Computed values

r2SCAN meta-GGA gives ThW<sub>2</sub>Si<sub>2</sub>C (0 0 1) (No. 123) an adsorption energy of H by r2SCAN of -0.41 eV, an adsorption energy of S by r2SCAN of -2.76 eV and an adsorption energy of H less that of S by r2SCAN of 2.35 eV.